WHfTe4, two-dimensional structure, ε_biax = +0.5% in plane
functional: DFT (PBE)
remark: without LO-TO splitting
highest Γ-point phonon frequency: 200 cm^-1